Simulation summary

HfTa2N (space group P4/nmm), (100) face, t_film = 6.5 Å | DFT (PBEsol) | γ_surf: 2.8 J m-2
ordered Hf3.5Ti0.5Mo3 (space group Pm) | PET-MAD-S 1.6 (machine-learned potential) | G_VRH: 43.14 GPa | Young's modulus (Voigt–Reuss–Hill average): 117.9 GPa | maximum zone-centre phonon frequency ω_max of the modelled cell: 221.2 cm⁻¹ | ΔH_mix relative to Ti4Mo3 (R-3m) and Hf4Mo3 (R-3m): 9.339 meV per atom | Poisson's ratio (Voigt–Reuss–Hill average): 0.367 | polycrystalline longitudinal elastic wave velocity vl: 4.086 km s⁻¹
Ba2SiO2S2 (space group P21/m), Cl substituting for S (5-fold site), 1 in 8 | DFT-LDA (remark: doubtful: it includes the strain energy of another functional's geometry) | substitutional energy: 1.0 eV
YF3 (space group P-3c1), neutral Li interstitial, 24-atom cell | r2SCAN meta-GGA | total spin moment per cell: 1 μ_B | maximum atom-resolved spin moment: 0.153 μ_B
Ga3P2As (space group Cc), (010) surface, 17.5 Å film | DFT-LDA (remark: doubtful: it includes the strain energy of another functional's geometry) | γ_surf: 0.9 J m-2
Yb3LuO4Cl4 (space group Pm) | rev-vdW-DF2 (remark: 4f levels left out) | computed Eg: 4.5 eV
TiNb2V (space group F-43m) | DFT (PBEsol) | V/N: 16 Å^3/atom
HfNbCSn (space group P-3m1), (11-20) face, t_film = 4.9 Å | HSE06 hybrid DFT | work function: 3.5 eV